We ran PBEsol on HSE06 geometries on nitrogen replacing oxygen paired with nitrogen replacing oxygen in α-Al$_{2}$O$_{3}$ (charge +1, spin 1/2, about C1 symmetry, nucleus: Al with 5 O at 1.85 to 1.97 Å and 1 N at 2.04 Å, 2.04 Å from the atom with the most spin) (remark: the isotropic part lacks core polarization) and found that its a$_{iso}$(²⁷Al) is -7.05 MHz and its ²⁷Al dipolar hyperfine coupling b (A$_{∥}$ = a$_{iso}$ + 2b) is 1.48 MHz.